First-principles data

According to r2SCAN with HSE06 band edges, the point defect Hf_{W} in WO₃ (tungsten trioxide) (No. 14) (with the pure elements as reservoirs) (remark: not checked against measurements) has an E_form (E_F at midgap) of -0.49 eV and a preferred defect charge q with the electron chemical potential at mid-gap of -2 e. At the r2SCAN+rVV10 level, Mg/Hf co-substituted wurtzite AlN with cation-site fractions of 16.7% Mg and 16.7% Hf ((0001) film at +2% biaxial strain, one quasi-random Al32Mg8Hf8N48 cell) shows a mean Born effective charge of nitrogen at right angles to the c axis of -2.64 e and a mean Born dynamical charge of N along [0001] or [001] (c axis) of -2.90 e. According to PBE0-D3(BJ)/SMD//B3LYP-D4 with 12 explicit outer waters, the conversion of [Cu(NH₃)₂(H₂O)₄]²⁺ to [Cu(NH₃)₃(H₂O)₂]²⁺ in water with uptake of one NH₃ and loss of 2 H₂O (remark: the same calculation in ωB97M-V/SMD missed its lab check; the method's mean absolute error on like measurements is 2.2 log units) has a log10 of the association constant at 25 °C of 6.4. According to HSE06-D3(BJ)//r2SCAN+rVV10, a neutral Sn atom on Ge's site in Cl-covered Ge(001)-2×1 (1.28 nm² cell) (remark: r2SCAN+rVV10 missed its lab check) has a ΔE(9→6), negative when favorable of -0.01 eV. At the r2SCAN+rVV10 level, the band of the C-H stretch of CH3 bonded to N (the highest in wavenumber of 4 such; one mode per cell) at the reacting site after the step N-H* + Hf(NEtMe)4 → N-Hf(NEtMe)3* + HNEtMe on β-Si3N4(0001) with 6.0 NH2 and 6.0 NH per nm² (1.5 nm² cell) (remark: the product may have lower forms) shows a mean length of the bonds involved in the stretch of 1.090 Å and a Cartesian force constant of the bonded pair projected onto the bond axis of 30.2 eV/Å². According to r2SCAN, the Ta vacancy on the Si/Ta-terminated (110) surface of CuAl₂-type Ta₂Si (ideal cut, lowest-energy termination) (remark: not checked against measurements; this ideal face wouldn't be stable in equilibrium) has an effective energy of formation at 300 °C with respect to the bulk stoichiometric crystal of 0.11 eV. At the RPBE ΔSCF on r2SCAN+rVV10 geometries level, a C atom (in C3H9Si; bonded to 3 H and Si; one of 3 alike) of reacted SiMe3Cl (split into C3H9Si (on O) and Cl (on Ir)) on 0.25 ML O(fcc)/Ir(111)-(2×2) (coverage 0.98 per nm²) (remark: its lab check passed, but had no case like this; other products may be lower) shows a C 1s core-electron binding energy (CEBE) from E_F on a scale anchored to one measured line of 283.49 eV. At the TASK on r2SCAN+rVV10 geometries level, bulk polar (Pca21) Hf0.5Zr0.5O2 (ordered alloy, at +1% biaxial strain in its (001) plane) (remark: not checked against measurements) shows a computed VBM–CBM gap of 5.30 eV.